one added water molecule (whole or as two hydroxyls) in amorphous Ga-Zn oxide (Ga:Zn = 1:2), mean over sites beside voids by HSE06 (relaxed in HSE06) (remark: a learned potential made the glass; not checked against measurements, and a related check on crystals missed) → energy as two hydroxyls less that as the whole molecule -0.43 eV